{"formula": "electron ionization of gaseous SbH2(NCO) with neutral loss of SbH2 to leave NCO⁺ and 2 free electrons", "xc": "PBE0-D3(BJ)//ωB97X-D3(BJ)", "remark": "not checked against measurements", "thermochemical onset at 0 K [eV]": 14.87}
{"formula": "Ru(0001), with a quarter layer of O in hcp hollows (2×2)", "case": "Ru atom (in C14H17Ru; bonded to 10 C) of the adsorbed product of the step Ru(EtCp)2 → C14H17Ru* + H* (Ru(EtCp)2 dissociates at a C-H bond of an ethyl's CH3), coverage 0.99 per nm²", "xc": "r2SCAN ΔSCF on r2SCAN+rVV10 geometries", "remark": "its lab check passed, but had no case like this; the product may have lower forms; less sure for a transition metal in a compound", "Ru 3d5/2 core-level binding energy relative to E_F (calibrated against one experimental peak) [eV]": 280.15, "ruthenium 3d5/2 core-electron binding energy shift (ΔCEBE) from the same level in the substrate [eV]": 0.16, "Ru 3d5/2 CLS in the initial-state approximation, relative to the substrate peak [eV]": -1.31, "ΔBE_final(Ru 3d5/2) vs. substrate peak [eV]": 1.47}
{"formula": "Ta((CH3)3CN)(N(CH3)2)3(NH) adsorbed on N-terminated ε-TaN(10-11)", "xc": "RPBE//rev-vdW-DF2", "remark": "the same calculation in rev-vdW-DF2 missed its lab check", "formation energy relative to Ta(s), CH4(g), NH3(g) and H2(g) [eV]": 8.37}
{"formula": "cuprostibite (Cu2Sb)", "case": "geometry optimized at the r²SCAN level", "xc": "LAK", "ballistic conductance per unit area across the (001) plane [×10¹⁵ S/m²]": 0.544, "ballistic conductance per unit area across the (100) plane [×10¹⁵ S/m²]": 0.691, "ballistic conductance per unit area across the (110) plane [×10¹⁵ S/m²]": 0.679, "ballistic conductance per unit area across the (101) plane [×10¹⁵ S/m²]": 0.642, "ballistic conductance per unit area across the (111) plane [×10¹⁵ S/m²]": 0.649}